When YTaN2O (C2/m) is calculated with RPA@r²SCAN (remark: doubtful: it includes the strain energy of another functional's geometry), the energy relative to the Fmmm structure is -16.00 meV/atom.